DFT results

tetragonal Ga1 Hf2 Pt9 (space group P4/mmm, #123) by r²SCAN -> ρλ figure of merit along the worst transport axis 32.5 ×10⁻¹⁶ Ω m²